Simulation summary

crystal; case; theory; remark; result
α-cristobalite SiO2(101) with 4.9 single silanols per nm²; "reaction O-MoCl4* + H2O → O-MoCl3(OH)* + HCl (co-reactant's ligand exchange; following O-H* + MoCl5 → O-MoCl4* + HCl; the grafted Mo is bonded to one O of the surface), 1.63 nm² cell"; r2SCAN+rVV10; -; "Bader charge of the reacting Mo atom at the transition state 2.33 e; Bader charge of the reacting Cl atom at the transition state -0.51 e"
reduced-density amorphous InGaZnO4 (ρ = 5.53 g cm⁻³); O atom (bonded to 2 In, 1 Ga and 1 Zn at 1.87 to 2.16 Å), defect-free, melt-quenched sample 1; HSE06 on r2SCAN geometries; "such values missed their lab check; a learned potential made the glass"; C_Q(¹⁷O) -2.43 MHz